DFT results

Task: estimate the rSCAN result for VRh2Sn [I4/mmm, No. 139].
Answer: mean density of states in a window of roughly ±0.4 eV centred on EF 0.686 states/eV per atom, spin polarization P close to the Fermi level 57.14 % and largest local magnetic moment (spin contribution) 1.703 Bohr magnetons